At the r²SCAN ΔSCF on r²SCAN+rVV10 geometries level, a surface Mo atom (bonded to 10 Mo, and to 2 C of the adsorbate; 0.1 Å above the adsorbate-free surface's top heavy atom; one of 2 alike) beside intact adsorbed Pt(MeCp)Me3 on clean Mo(110) surface (coverage 0.89 per nm²) (remark: its lab check passed, but had no case like this; partly dissociated, with a bond stretched by over 18%) shows a Mo 3d5/2 BE (vs. EF, one-point calibration to experiment) of 227.78 eV, a Mo 3d5/2 relative binding energy (substrate line set to zero) of -0.12 eV, a Mo 3d5/2 XPS shift due to initial-state effects, measured from the substrate's own peak of 0.02 eV and a relaxation contribution to the Mo 3d5/2 chemical shift with respect to the substrate peak of -0.14 eV.